Calculated properties

Q: What does HSE06-D3(BJ)//r2SCAN+rVV10 with a ωB97M-V cluster correction give for the etch step (*Si)Ge(OH)3 + H2O(g) + H2O(g) → *SiH + Ge(OH)4(g) + H2O(g) (H2O breaking the last Ge-Si back bond, with a second H2O as the proton's relay; once the site has reacted with 2 H2O) on dimerized Si₀.₅Ge₀.₅(100)-(2×1) with all dimer atoms singly capped by hydrogen (at the Ge that starts bonded to O at 1.78, O at 1.79, O at 1.80 and Si at 2.39 Å, whose 2.39 Å bond breaks, 1.22 nm² cell) (remark: r2SCAN+rVV10 missed its lab check on barriers; a lower path may exist; one random arrangement of the alloy)?
A: The activation energy from the adsorbed state is 2.08 eV, the transition-state energy relative to the separated reactants is 1.08 eV and the overall E_a (max. rise from any state to a later one, incl. desorption) is 2.08 eV.

Q: What does ωB97M-V//ωB97X-D3(BJ) give for the reactant complex (RC) of the protolysis Hf(CH₃O)(NH₂)₃(g) + NH₃(g) → Hf(NH₂)₄(g) + CH₃OH(g) (singlet) (remark: not checked against measurements)?
A: The H(298 K) − ΣH(free reactants, 298 K) is -54.7 kJ/mol.

Task: estimate the HSE06 on r2SCAN geometries result for an O atom (bonded to 4 Zn; 2.99 Å from the defect) at interstitial H (charge +1; as a hydroxyl; nearest metals Zn at 2.3 Å, Zn at 2.5 Å, Zn at 2.5 Å, Zn at 2.5 Å and In at 2.6 Å) in amorphous In-Zn mixed oxide with a molar In-to-Zn ratio of 1:3 (remark: such values missed their lab check; a learned potential made the glass).
Answer: ¹⁷O C_Q -1.93 MHz

Q: What does RPBE//rev-vdW-DF2 give for AlH(CH₃)₂(ads) → Al(CH₃)₂(ads) + H(ads) on iPr-amd-precovered (1.2 nm⁻²) Al/Ni-terminated NiAl(110) (1.64 nm² cell, iPr-amd: N,N'-diisopropylacetamidinate) (remark: the clean surface's cell may differ in width)?
A: The change in transition-state energy from the clean surface, with both energies relative to the gas is 0.48 eV.

Task: estimate the r2SCAN ΔSCF result for the complex formed by aluminum-site beryllium and aluminum-site scandium in wurtzite aluminum nitride (charge -1, atom: Be with 4 N at 1.78 to 1.92 Å, part of the defect) (remark: such values missed their lab check, which had only other elements).
Answer: Be 1s core-level binding energy shift relative to substitutional Be on the Al site in charge state -1 0.00 eV

Task: estimate the DFT (r2SCAN) result for a vacancy of N in h-BN [P63/mmc] (net spin 0 μB at charge +1 and 1 μB at charge 0) (remark: such values missed their lab check).
Answer: emission bandwidth at 0 K for electron capture by a center of charge +1 0.40 eV and luminescence band width at 0 K for capture of a hole by the defect with charge 0 0.56 eV

Task: estimate the DFT-PBEsol result for the polar Pca2₁ phase of Hf₀.₇₅Zr₀.₂₅O₂ with 3.12 cat.% Ti (stress-free, one quasi-random Hf23Zr8TiO64 cell, single domain, axis 1 the long one and 3 along the polarization as counted from fluorite) (remark: not checked against measurements).
Answer: piezoelectric coefficient d33 -2.1 pm/V, piezoelectric coefficient d31 -3.5 pm/V, piezoelectric coefficient d32 -2.2 pm/V, piezoelectric coefficient d15 -3.7 pm/V, piezoelectric coefficient d24 8.3 pm/V and effective piezoelectric coefficient d33,f of a clamped film along c -3.90 pm/V

Q: What does DD-RSH-CAM give for copper at an interstitial site in cubic ordered Mg₀.₁₂₅Zn₀.₈₇₅Se [F-43m, no. 216] (an ordered alloy) (remark: a lower state may be missing; this method missed its lab check)?
A: The max. stable charge state q is 1 e and the lowest charge state that is stable is 0.00 e.

Task: estimate the rev-vdW-DF2 result for the reaction Al(C2H5)2(EtCp)* → Al(C2H5)2* + (EtCp)* on Al-terminated Ni2Al3(10-11).
Answer: aluminum-carbon distance in the activated complex (bond being broken) 2.59 Å, ν‡ (magnitude of the imaginary frequency, fixed slab) 34 1/cm, transition-state net Bader charge of the adsorbate -1.81 e and ΔZPE‡ (forward) -0.01 eV

Task: estimate the PBEsol on r2SCAN geometries result for a substitutional niobium dopant in hexagonal zirconium [P6₃/mmc, no. 194] (remark: not checked against measurements).
Answer: solution energy of Nb relative to bulk Nb 0.65 eV

Q: What does DFT (r2SCAN) give for the complex formed by hafnium-site titanium and nitrogen at an interstitial site in monoclinic hafnium dioxide [P2₁/c, no. 14] (net spin 1 μB at charge +2 and 0 μB at charge +1) (remark: a lower electronic state was found; the host also self-traps holes; such energies were too low in their lab check)?
A: The E_abs for hole photoemission to the valence band from q = +2 (vertical) is 3.20 eV.

Task: estimate the rev-vdW-DF2 result for CH₂CCHNH₂ on the θ-CuAl₂(101) surface terminated by Al and Cu.
Answer: intra-adsorbate N–H bond length 1.03 Å

Task: estimate the RPBE on rescaled r2SCAN geometries result for a free-standing 0.74 nm diameter [111] nanowire of cubic Mo₃Al intermetallic [Pm-3n, no. 223] (24 atoms per repeat, as Al6Mo18) (remark: functionals differ widely on its moments).
Answer: maximum magnetic moment per atomic site 0.00 μ_B

Q: What does PBE0-D3(BJ)/SMD//B3LYP-D4 give for the oxidation of the Ge–Si bond in the SiGe cluster model GeH₂(OH)-SiH₃ by ClO⁻ in water (3 further explicit waters, etchant at 1 mol/L, multistep oxidation) (remark: this method missed its lab check; only the oxidant's O transfer was searched, and its Cl transfer may be much faster; ωB97M-V's barriers for Ge and SiGe are far above those from measured etch rates)?
A: The overall free-energy barrier ΔG‡ (25 °C, largest climb from the reactants or any earlier minimum) is 47.8 kJ/mol and the log10 of the per-bond transition state theory rate in s⁻¹ at 25 °C in 1 M etchant is 4.4.

Task: estimate the PBEsol on r2SCAN geometries result for amorphous InGaZnO₄ with one added Ni atom (mean over cells' lowest sites) (remark: not checked against measurements; a learned potential made the glass).
Answer: ε(2+/3+) − E_v 0.69 eV

Task: estimate the hybrid DFT (HSE06) result for the complex formed by aluminum-site carbon and aluminum-site gallium in α-aluminium oxide [R-3c, no. 167] (charge +2, spin 1/2, about C1 symmetry, nucleus: O with 4 Al at 1.88 to 2.04 Å, 2.43 Å from the atom with the most spin).
Answer: PAW-sphere p spin population of the atom 0.146 electrons

Q: What does hybrid DFT (HSE06) give for the complex formed by a substitutional bismuth dopant and a substitutional platinum dopant in diamond cubic silicon (charge 0, spin 1/2, about Cs symmetry) (remark: the ground state is unsure)?
A: The total spin population on the Bi atoms is 0.14 electrons, the total spin population on the Pt atoms is 0.26 electrons and the total spin population on the Si atoms is 0.60 electrons.

Task: estimate the DFT-PBEsol result for the band of the symmetric Hf-O stretch of O bonded to C and Hf (mixed with the O-C stretch of CH3 bonded to O; one mode per cell) at the reacting site after the step O-Hf(OMe)3* + H2S → O-Hf(OMe)2(SH)* + MeOH (earlier: Hf(OMe)4 monomer binds at O-H and loses OMe as MeOH) on SiO₂(101) (α-cristobalite, 4.9 single silanols/nm²) (1.6 nm² cell) (remark: not checked against measurements; the product may have lower forms; less sure, as it couples to atoms that were held; rough, from few k-points).
Answer: infrared band strength per cell, summed over the two in-plane axes 14 km/mol

Q: What does rev-vdW-DF2 on r2SCAN+rVV10 geometries give for one Sc atom on a perfect InSe monolayer without a substrate (remark: the same calculation in r2SCAN+rVV10 missed its lab check; a lower state that displaces an atom of the sheet isn't counted)?
A: The depth of the deepest binding site below the free-atom energy (positive if bound) is 3.24 eV.

Task: estimate the r2SCAN+rVV10 result for the band of the up-and-down vibration of H bonded to three Mo (mixed with the in-plane vibration of H bonded to three Mo; one mode per cell) at the reacting site after the step aniline → NHPh* + H* (aniline dissociates at a bond to H) on pristine Mo(110) slab (1.1 nm² cell) (remark: the product may have lower forms).
Answer: relative weight of the specified vibration in the band 66 %

Task: estimate the r2SCAN with semicore states result for a Ga atom (bonded to 4 O at 1.78 to 1.94 Å) in a-Ga₂O₃ (defect-free, quenched sample 5) (remark: such values missed their lab check; a learned potential made the glass; the sign means little, as η is near 1).
Answer: ⁷¹Ga quadrupolar coupling constant C_Q 29.6 MHz

Q: What does DFT (r2SCAN) give for vacancy-mediated migration of scandium in tetragonal iridium dioxide [P4₂/mnm, no. 136] (on Ir's site, paired with a vacancy of Ir) (remark: not checked against measurements; activation energies built on it missed their lab check)?
A: The activation energy for migration in the [110] direction is 4.83 eV, the upper bound on the migration barrier within the (001) plane is 4.85 eV, the upper bound on the migration barrier for three-dimensional diffusion is 5.15 eV and the highest saddle-point energy for solute jumps, relative to the most stable solute–vacancy pair is 2.39 eV.

Task: estimate the PBE0-D3(BJ) on r2SCAN+rVV10 geometries result for the reaction Sn-O + H2 → Sn-H + H-O of one molecule with one Sn-O bond in ZnSnO₃ (amorphous) (mean over 2 typical bonds) (remark: barely checked against measurements; a learned potential made the glass; probably about 0.2 eV too low, to judge by coupled cluster on molecules; the search is unsure in glasses with a metal; reducing the cations instead may be far more favourable; many such bonds gave no path; the molecule may have easier ways to react; at some sites the attacked bond doesn't fully break).
Answer: transition-state energy relative to the gas-phase molecule and pristine glass 1.84 eV

Task: estimate the harmonic transition-state theory on r2SCAN+rVV10//rev-vdW-DF2 result for the reaction Hf(NH2)Cp2Cl2* → HfCp2Cl2* + NH2* on Hf/N-terminated HfN(100) (remark: the same calculation in rev-vdW-DF2 missed its lab check on barriers).
Answer: base-10 logarithm of the per-site reverse rate constant in s⁻¹ at 300 °C and unit coverages 7.1

Task: estimate the r2SCAN-D4//ωB97X-D3(BJ) result for the gas-phase dissociative ionization e⁻ + As(NEtMe)2(OH) → As(NEtMe)(OH)⁺ + NEtMe + 2 e⁻ (remark: not checked against measurements).
Answer: thermochemical threshold E_th(0 K) 8.46 eV

Task: estimate the rev-vdW-DF2 on r2SCAN+rVV10 geometries result for one H atom on freestanding graphene with a di-vacancy (at the transition state for passing through) (remark: the spin state depends on the k-mesh).
Answer: total magnetic moment 0.00 μ_B

Q: What does r2SCAN+rVV10 give for the reaction Ge-Se + HF → Ge-F + H-Se of one molecule with one Ge-Se bond in GeSe₂ (amorphous) (at one 2.44 Å bond picked for a low transition state, with the attacked Ge bonded to 2 Se, and the leaving Se to 2 Ge at an angle of 94° to the bond) (remark: a learned potential made the glass; the attacked bond doesn't fully break)?
A: The zero-point energy correction to the transition-state energy relative to the free gas and the empty glass is -0.07 eV and the zero-point energy correction to the reaction energy (relative to the free gas and the empty glass) is -0.01 eV.

Task: estimate the rev-vdW-DF2 on r2SCAN+rVV10 geometries result for one H2O molecule in Y₂Si₂O₇ (amorphous) (at one cell's lowest site, centred 2.49 Å from the nearest atom of the undisturbed glass, closest contact H to O 1.58 Å) (remark: not checked against measurements; a learned potential made the glass; for the intact gas, which may also react with the glass).
Answer: energy of solution from the gas phase (negative if energetically favourable) -1.52 eV

Task: estimate the DFT (r2SCAN) result for an extra Ni atom in amorphous Y2Si2O7 (charge +1, mean over cells) (remark: not checked against measurements; a learned potential made the glass).
Answer: barrier to diffuse 10 Å from its lowest-energy site 1.57 eV

Task: estimate the ωB97M-V//ωB97X-D3(BJ) result for the gas-phase dissociative ionization e⁻ + Ti(OMe)4(OMe2) → Ti(OMe)4⁺ + Me2O + 2 e⁻ (remark: not checked against measurements).
Answer: thermochemical threshold E_th(0 K) 9.23 eV

Task: estimate the HISS result for substitutional gallium (Ga_Hf) near the interface in an amorphous HfO₂-on-In₃GaZn₂O₈ stack, both layers amorphous (1.2 Å into the amorphous HfO2 from interface 2, at a site bonded to 6 O) (remark: one site in one model; a metastable level in HSE06; the same calculation in HSE06 missed its lab check).
Answer: Fermi level above the amorphous In₃GaZn₂O₈ VBM at which charge states 0 and -1 have equal formation energy 1.74 eV

Q: What does DFT (r2SCAN) give for an O atom (bonded to 1 In and 3 Zn; 3.82 Å from the defect) at interstitial H (charge -1; as a hydroxyl; nearest metals Zn at 2.4 Å, Zn at 2.4 Å, In at 2.6 Å, Zn at 2.7 Å and In at 2.9 Å) in amorphous In-Zn mixed oxide with a molar In-to-Zn ratio of 1:5 (remark: such values missed their lab check; a learned potential made the glass; it may ionize in a larger cell; metals trap two of the electrons, and in HSE06 such forms are almost never as stable as charge +1)?
A: The ¹⁷O C_Q is -2.05 MHz and the electric-field-gradient (EFG) asymmetry η is 0.20.